Calculations on CuNCO [P2_1/m] with PBEsol+D3(BJ) (remark: doubtful) yield a CBM effective mass of 1.60 m_e. With hybrid DFT (HSE06), we obtain for Cs2TeS2 [Cmc2_1] a CBM effective mass of 0.56 m_e. With AM05+SOC, we obtain for LiMgZrAu [F-43m] (remark: doubtful: the gap is so narrow that the bands may be inverted) a CBM effective mass of 0.49 m_e. With DFT (LDA), we obtain for GaKC2O6 [R-3] a CBM effective mass of 1.14 m_e. Calculations on TiSiO4 [Cmmm] with TASK yield a CBM effective mass of 1.05 m_e. Calculations on RuRbKSe2Cl4 [I-4m2] with r²SCAN+D3(BJ) (remark: doubtful: the gap is so narrow that the bands may be inverted) yield a CBM effective mass of 0.61 m_e. With HISS+SOC, we obtain for HgZn3SeTe3 [Pmm2] a CBM effective mass of 0.11 m_e. Calculations on Tl2Ga2S3Se [Cm] with DFT (r2SCAN) yield a CBM effective mass of 0.68 m_e. With DFT (LDA), we obtain for Mg3CaP2N6 [P1] a CBM effective mass of 0.47 m_e. With DFT (r2SCAN), we obtain for ordered ZnS0.4Te0.6 [Imm2] a CBM effective mass of 0.14 m_e. Calculations on ZnSiSe3 [R-3] with rVV10 yield a CBM effective mass of 0.06 m_e. With M06-SX, we obtain for ZnSrCs2I2Br4 [I4/mmm] a CBM effective mass of 0.30 m_e.